* CdCeK2O4 [P2/m]: r2SCAN average Bader charge of K 0.82 e, average Bader charge of Ce 2.28 e, average Bader charge of Cd 1.23 e, average Bader charge of O -1.28 e
* AuSc2N [Cmcm]: r2SCAN average Bader charge of Sc 1.68 e, average Bader charge of Au -1.39 e, average Bader charge of N -1.97 e
* Sr2IrPd3Sn4 [P-4m2]: r2SCAN average Bader charge of Sr 1.43 e, average Bader charge of Ir -1.13 e, average Bader charge of Pd -0.88 e, average Bader charge of Sn 0.23 e
* C16H15BrN2O2 [Cc]: r2SCAN+rVV10 average Bader charge of C 0.23 e, average Bader charge of H 0.10 e, average Bader charge of O -1.23 e, average Bader charge of N -1.29 e, average Bader charge of Br -0.05 e
* Sr2Ag4SnBi3 [P-4m2]: r2SCAN+rVV10 average Bader charge of Sr 1.44 e, average Bader charge of Ag -0.32 e, average Bader charge of Sn -0.12 e, average Bader charge of Bi -0.49 e
* La2NiIn8 [P4/mmm]: r2SCAN average Bader charge of La 1.22 e, average Bader charge of Ni -0.50 e, average Bader charge of In -0.24 e
* C13H13Cl3CuN4O2 [P-1]: r2SCAN+rVV10 average Bader charge of Cu 1.05 e, average Bader charge of C 0.33 e, average Bader charge of O -1.23 e, average Bader charge of N -1.34 e, average Bader charge of H 0.34 e, average Bader charge of Cl -0.68 e
* CsAgB2F8 [R-3]: r2SCAN average Bader charge of Cs 0.96 e, average Bader charge of Ag 0.86 e, average Bader charge of B 2.52 e, average Bader charge of F -0.86 e
* C14H8N2O8 [P-1]: r2SCAN+rVV10 average Bader charge of C 0.72 e, average Bader charge of H 0.27 e, average Bader charge of O -1.21 e, average Bader charge of N -1.28 e
* C20H28NiS6 [P-1]: r2SCAN+rVV10 average Bader charge of Ni 0.60 e, average Bader charge of C -0.08 e, average Bader charge of H 0.01 e, average Bader charge of S 0.10 e
* Nb13KO33 [C2/m]: r2SCAN average Bader charge of K 0.88 e, average Bader charge of Nb 2.89 e, average Bader charge of O -1.16 e
* SrAg4Al4 [I4/m]: r2SCAN average Bader charge of Sr 1.47 e, average Bader charge of Ag -1.50 e, average Bader charge of Al 1.13 e
* Ba3Y2Cu2PtO10 [C2/m]: r2SCAN average Bader charge of Ba 1.58 e, average Bader charge of Y 2.20 e, average Bader charge of Cu 1.04 e, average Bader charge of Pt 1.45 e, average Bader charge of O -1.27 e
* PaCaTl2S4 [P2/m]: r2SCAN+rVV10 average Bader charge of Tl 0.60 e, average Bader charge of Ca 1.51 e, average Bader charge of Pa 2.20 e, average Bader charge of S -1.23 e
* CuRhSrGe2 [I-4m2]: r2SCAN average Bader charge of Sr 1.40 e, average Bader charge of Rh -0.70 e, average Bader charge of Cu -0.08 e, average Bader charge of Ge -0.31 e
* CrCaP2O7 [P-1]: r2SCAN+U average Bader charge of Ca 1.68 e, average Bader charge of Cr 1.54 e, average Bader charge of P 3.88 e, average Bader charge of O -1.57 e